{"compound": "SmRh2Si2", "space_group": "Fmmm", "method": "PBEsol+U", "calculated band gap [eV]": 0.00}
{"compound": "PtAg", "system": "(10-11) slab, ~9 Å slab cut parallel to the {20-21} planes of the hexagonal parent structure", "method": "DFT-LDA", "calculated band gap [eV]": 0.00}